Task: estimate the r2SCAN ΔSCF result for the O atom (of those within 4 Å) whose 1s level changes most at an O vacancy (charge +2) in amorphous InGaZnO4 (remark: not checked against measurements; a learned potential made the glass; without the cell's charged background, about 0.2 eV higher per unit of positive charge; some sites include a lasting rearrangement of the glass).
Answer: average O 1s binding energy shift of 64 sites with respect to the O average in the defect-free film 0.38 eV, ΔBE(O 1s) relative to the O mean in the defect-free film (min of 64 sites) -0.61 eV, highest O 1s core-level shift among 64 sites, relative to the mean O 1s binding energy of the defect-free film 1.25 eV, O 1s core-level binding energy shift relative to the O average in the defect-free film, averaged over the 3 sites bonded to 2 Ga and 2 Zn 0.42 eV, O 1s core-level binding energy shift relative to the O average in the defect-free film, averaged over the 4 sites bonded to 2 In and 1 Ga 0.22 eV and O 1s core-level shift (CLS) averaged over the 9 sites with 2 In, 1 Ga and 1 Zn as bonded neighbours, referenced to the mean O binding energy in the defect-free film 0.43 eV